DFT results

| Crystal | Symmetry | System | Method | Remark | Result |
|---|---|---|---|---|---|
| tetragonal MgPt5As (magnesium platinum arsenide) | P4/mmm | - | DFT-r2SCAN | - | lattice constant a 3.949 Å; lattice constant c 7.124 Å |
| polar orthorhombic ZrO2 (space group 29) with cation-site B at 12.5% and compensating O vacancies on 3.12% of the O sublattice | - | zero pressure, one Zr28B4O62 SQS | DFT (LDA) | not checked against measurements; the polar phase is strongly distorted | lattice constant a 5.185 Å; lattice constant b 5.072 Å; lattice constant c 4.982 Å |